crystal; symmetry; method; result
Au2Cu2Mo; P-3m1; LAK; calculated band gap 0.00 eV
F2H8NP; F-43m; AM05; "mean electronic relative permittivity 2.830; long-wavelength refractive index (mean over directions) 1.682; birefringence (extraordinary less ordinary index) 0.000"